DFT results

formula  case  theory  remark  oxygen-17 quadrupolar coupling C_Q [MHz]  quadrupolar asymmetry parameter ηQ
low-density a-InGaZnO₄ (ρ = 4.75 g/cm³)  O atom (neighbours Zn at 1.94 Å (which has 4 O), In at 2.04 Å (5 O), In at 2.20 Å (3 O); 3.68 Å from the defect) at an O vacancy holding one H (charge -1; as H on metal; the missing O was bonded to 2 In and 1 Ga; nearest metals Ga at 1.7 Å, In at 1.9 Å, Ga at 3.3 Å, Zn at 3.6 Å and In at 3.7 Å)  r²SCAN  such values missed their lab check; a learned potential made the glass; it may ionize in a larger cell; metals trap two of the electrons, and in HSE06 such forms are almost never as stable as charge +1; the sign means little, as η is near 1  -5.64  0.99